HISS gives a two-dimensional crystal of Mo3 S2 Se4 (Cm, No. 8) (2-layer) a conduction-band effective mass of 0.41 m0.
DFT-PBEsol gives magnesium cadmium zinc sulfide (Mg2Cd2ZnS5) (Cm, No. 8) a conduction-band effective mass of 0.19 m0.
HISS predicts that a two-dimensional crystal of lithium chromium bromide (LiCrBr4) (P2/m, No. 10) (number of layers: 1) has a conduction-band effective mass of 1.00 m0.
HSE12s gives RbKAg2Te2 (P-3m1) a conduction-band effective mass of 0.14 m0.
HISS predicts that CsCdTlCl6 (P312) has a conduction-band effective mass of 1.07 m0.
N12 gives Cs2PtF4BrCl (I4mm) a conduction-band effective mass of 0.93 m0.
r2SCAN-L predicts that As5 B4 Ga1 (Imm2, No. 44) (remark: doubtful) has a conduction-band effective mass of 0.31 m0.
DFT-r2SCAN predicts that Mg2GaBiN4 (Pmc21) has a conduction-band effective mass of 0.10 m0.
GAM gives aluminum indium vanadium oxide (AlInV2O8) (C2/m, No. 12) (remark: doubtful) a conduction-band effective mass of 4.07 m0.
DFT-HSE06 predicts that calcium cadmium vanadium oxide (CaCdV2O7) (C2, No. 5) has a conduction-band effective mass of 1.86 m0.
DFT-HSE06 predicts that cesium potassium platinum telluride (CsKPtTe2) (Imm2, No. 44) (remark: doubtful) has a conduction-band effective mass of 0.46 m0.
r2SCAN+rVV10 gives a two-dimensional crystal of Pt2 S1 Se2 Te1 (P21, No. 4) (4-layer) a conduction-band effective mass of 0.76 m0.
vdW-DF2 gives La4 O4 S3 Se1 (Cm, No. 8) a conduction-band effective mass of 0.55 m0.
r2SCAN+D3(BJ) gives HfSSe (C2/c) (remark: doubtful) a conduction-band effective mass of 0.55 m0.
DFT-HSE06 predicts that Sc2Ag2SnS6 (C2/m) has a conduction-band effective mass of 0.64 m0.
mTASK gives Hg2MgBe2Se3Te2 (Cm) a conduction-band effective mass of 0.21 m0.